ωB97M-V//ωB97X-D3(BJ) predicts that the gas-phase dissociation C2F5Cl⁻ (much stretched) → CF2ClCF2⁻ (as loosely held pieces) + F (parent molecule: chloropentafluoroethane) (remark: not checked against measurements) has an E_diss at 0 K of 3.45 eV.
ωB97M-V//ωB97X-D3(BJ) gives the gas-phase dissociation MoCpCl⁺ → MoCp⁺ + Cl (remark: not checked against measurements) an E_diss at 0 K of 4.42 eV.
ωB97M-V//ωB97X-D3(BJ) predicts that the gas-phase dissociation Se(OH)(OEt)⁻ → Se(OH) + OEt⁻ (remark: not checked against measurements) has an E_diss at 0 K of 1.52 eV.
ωB97M-V//ωB97X-D3(BJ) predicts that the gas-phase dissociation GeMe3(acac)⁺ (in loosely held pieces) → GeMe2(acac)⁺ + CH3 (acac: acetylacetonato) (remark: not checked against measurements) has an E_diss at 0 K of 0.09 eV.
ωB97M-V//ωB97X-D3(BJ) predicts that the gas-phase dissociation WF5(SMe)⁻ → WF4(SMe) + F⁻ (remark: not checked against measurements) has an E_diss at 0 K of 3.98 eV.
ωB97M-V//ωB97X-D3(BJ) gives the breakup of the free negative ion GeF(NH2)2⁻ into Ge(NH2)2 and F⁻ fragments (remark: not checked against measurements) an E_diss at 0 K of 2.07 eV.
ωB97M-V//ωB97X-D3(BJ) gives the gas-phase dissociation SeMe(CF3)⁺ → Se(CF3) + CH3⁺ (remark: not checked against measurements) an E_diss at 0 K of 3.32 eV.
ωB97M-V//ωB97X-D3(BJ) predicts that gas-phase elimination of atomic fluorine from GeF3⁺ yielding GeF2⁺ (remark: not checked against measurements) has an E_diss at 0 K of 4.19 eV.
ωB97M-V//ωB97X-D3(BJ) gives TeO2⁻ formation by gas-phase elimination of atomic O from TeO3⁻ (remark: not checked against measurements; unsure, as CCSD(T) disagrees) an E_diss at 0 K of 3.31 eV.
ωB97M-V//ωB97X-D3(BJ) predicts that the breakup of the free negative ion POBr⁻ into PBr and O⁻ fragments (remark: not checked against measurements) has an E_diss at 0 K of 6.54 eV.
ωB97M-V//ωB97X-D3(BJ) predicts that the gas-phase dissociation Zr(vinyl)Cl3⁻ → ZrCl3⁻ + C2H3 (remark: not checked against measurements; a ground state's spin is unsure) has an E_diss at 0 K of 3.34 eV.
ωB97M-V//ωB97X-D3(BJ) predicts that the gas-phase dissociation Mo(PMe3)2⁻ → Mo(PMe3)⁻ + PMe3 (remark: not checked against measurements; a ground state's spin is unsure; more diffuse functions might bind the anion more; the ion is at best metastable) has an E_diss at 0 K of 0.51 eV.
ωB97M-V//ωB97X-D3(BJ) predicts that the gas-phase dissociation GaHCl⁻ → GaH⁻ + Cl (remark: not checked against measurements) has an E_diss at 0 K of 4.81 eV.
ωB97M-V//ωB97X-D3(BJ) predicts that the gas-phase dissociation TiH⁻ → Ti⁻ + H (remark: not checked against measurements) has an E_diss at 0 K of 2.88 eV.
ωB97M-V//ωB97X-D3(BJ) gives the gas-phase dissociation RuCpCl⁻ → RuCl + Cp⁻ (remark: not checked against measurements; unsure, as CCSD(T) disagrees; a ground state's spin is unsure) an E_diss at 0 K of 3.32 eV.
ωB97M-V//ωB97X-D3(BJ) gives the breakup of the free negative ion HCOF⁻ into FCO and H⁻ fragments (remark: not checked against measurements; the ion is at best metastable) an E_diss at 0 K of 2.93 eV.
ωB97M-V//ωB97X-D3(BJ) predicts that the unimolecular decomposition of isolated ReS⁺ to Re and S⁺ (remark: not checked against measurements) has an E_diss at 0 K of 5.87 eV.
ωB97M-V//ωB97X-D3(BJ) predicts that the gas-phase dissociation InCl2(SMe)⁻ → InCl2 + SMe⁻ (remark: not checked against measurements) has an E_diss at 0 K of 2.98 eV.
ωB97M-V//ωB97X-D3(BJ) predicts that gas-phase elimination of atomic bromine from ZnHBr⁺ yielding ZnH⁺ (remark: not checked against measurements) has an E_diss at 0 K of 1.38 eV.
ωB97M-V//ωB97X-D3(BJ) predicts that the gas-phase dissociation SnMe2(NH2)2⁺ → SnMe(NH2)2 + CH3⁺ (remark: not checked against measurements) has an E_diss at 0 K of 4.51 eV.
ωB97M-V//ωB97X-D3(BJ) gives the gas-phase dissociation AlMe2(OMe)⁻ → AlMe(OMe)⁻ + CH3 (remark: not checked against measurements; the ion is at best metastable) an E_diss at 0 K of 2.25 eV.
ωB97M-V//ωB97X-D3(BJ) predicts that gas-phase decomposition of the SiF3(NH2)⁻ anion to NH2⁻ and neutral SiF3 (remark: not checked against measurements; the ion is at best metastable; a dipole-bound anion wouldn't show in this basis) has an E_diss at 0 K of 3.64 eV.
ωB97M-V//ωB97X-D3(BJ) gives the gas-phase dissociation FeO(OH)2⁺ → FeO(OH) + OH⁺ (remark: not checked against measurements; the double hybrid and the other functionals disagree; a ground state's spin is unsure; spin-contaminated) an E_diss at 0 K of 5.58 eV.
ωB97M-V//ωB97X-D3(BJ) predicts that the gas-phase dissociation In(EtCp)Me2⁻ (rearranged) → InMe2⁻ + EtCp (remark: not checked against measurements) has an E_diss at 0 K of 1.82 eV.